Compound	Case	Theory	Remark	Core-electron binding energy shift ΔCEBE of O 1s from the O mean in the defect-free film [eV]
amorphous InGaZnO4	O atom (neighbours Ga at 1.82 Å (which has 4 O), Zn at 1.98 Å (5 O), In at 2.26 Å (6 O), Zn at 2.29 Å (4 O); 3.9 Å from the defect) at interstitial H (charge -1; as H on metal; nearest metals Ga at 1.6 Å, Zn at 1.8 Å, Zn at 2.9 Å, Ga at 3.1 Å and Zn at 3.5 Å)	HSE06 ΔSCF on r2SCAN geometries	not checked against measurements; a learned potential made the glass; usually not the lowest form at this charge; includes a lasting rearrangement of the glass; without the cell's charged background, about 0.2 eV higher per unit of positive charge	0.23